* SiF3I* → SiF2I* + F* on the Si-terminated C54-TiSi2(111) surface: optB88-vdW//rev-vdW-DF2 (remark: the same calculation in rev-vdW-DF2 missed its lab check; a lower path, on which other bonds change too, may exist; only an estimate, as no saddle converged) activation barrier from the adsorbed reactant 0.79 eV, energy of the transition state relative to the gas-phase reactant 0.37 eV
* *PFO → *PO + *F over Mo(110): optB88-vdW//rev-vdW-DF2 (remark: the same calculation in rev-vdW-DF2 missed its lab check) activation barrier from the adsorbed reactant 0.55 eV
* 1,3-CHD* → cyclo[CH2CHCHCHCHCH]* + H* on the W(110) surface, chd: 1,3-cyclohexadiene: rev-vdW-DF2 (remark: this method missed its lab check) activation barrier from the adsorbed reactant 0.22 eV, energy of the transition state relative to the gas-phase reactant -2.50 eV
* *CH3NH2 → *CH2NH2 + *H over Cu(111): RPBE//rev-vdW-DF2 activation barrier from the adsorbed reactant 1.52 eV, energy of the transition state relative to the gas-phase reactant 1.32 eV